Computed values

| crystal | method | remark | log10 of the first-order rate coefficient at the high-pressure limit, in s⁻¹, at 200 °C | log10 of the first-order rate coefficient at the high-pressure limit, in s⁻¹, at 300 °C | log10 of the first-order rate coefficient at the high-pressure limit, in s⁻¹, at 400 °C |
|---|---|---|---|---|---|
| gas-phase reaction AsH2(OMe) → AsH3 + HCHO | transition-state theory on r2SCAN-D4//PBE0-D3(BJ) | not checked against measurements | -17.8 | -12.3 | -8.5 |
| gas-phase reaction SbH2(vinyl) → SbH + C2H4 | transition-state theory on PBE0-D3(BJ) | not checked against measurements; the products need a change of spin | -1.5 | 1.1 | 2.9 |